Calculated properties

At the PBEsol level, a sheet of Hf2TeSeS2 (+1% biaxial strain in its plane) shows a CBM effective mass of 0.37 m_0.

According to PBEsol, Pb₂ZrNbO₆ (space group P4/mmm, #123) (shear strain of +3.6% between the [110] and [001] directions) (remark: doubtful: the cells may differ in a second way, such as a distortion that only some of them made, so their differences needn't come from the stated change) has an average nearest-neighbor distance of 2.150 Å, a shortest bond length from Pb to its first coordination sphere of 2.634 Å and a longest Pb bond length in the first coordination shell of 3.153 Å.

At the MACE-MPA-0 (machine-learned potential) level, Ti₂CoCu (space group P4/mmm, #123) (remark: without LO-TO splitting) shows a top zone-centre optical mode of 254 cm^-1.

At the PBE level, BaSrRu2O6 (space group Amm2) (+2.4% uniaxial strain along [100]) shows a DOS within ~0.2 eV of EF of 0.656 states/eV per atom.

At the HSE06 level, Cu3TaTe4 (space group P-43m) shows a calculated smallest direct gap of 2.313 eV.

At the PBE+D3(BJ) level, an isolated sheet of CuSnO₂ (uniaxial Δa/a0 = +1%, with a the shortest lattice vector) shows a calculated VBM–CBM gap of 0.00 eV.

At the PBEsol level, Ga₂GeSiO₇ (space group Cm, #8) shows an E_form of -2.09 eV per atom.

At the PW91 level, KScSn₂O₆ (space group Amm2, #38) shows a CBM effective mass of 0.22 m_0.

At the r2SCAN+rVV10 level, an isolated sheet of WReSe₄ (biaxial in-plane strain ε = +2.4%) shows a DOS within ~0.2 eV of EF of 0.320 states/eV per atom.

According to PBEsol, TiNbO₄ (space group P-4m2, #115) (under 1.5 GPa) has a net magnetic moment μ of 0.15 Bohr magnetons per atom.

According to WC, Co₂NiAl₄ (space group Cm, #8) has a DOS within ~0.2 eV of EF of 0.516 states/eV per atom, a spin polarization around the Fermi energy of -23.74 % and a maximum atom-resolved spin moment of 0.458 μB.

According to LAK, an isolated sheet of Hf₄TiSe₁₀ has a calculated smallest direct gap of 0.601 eV.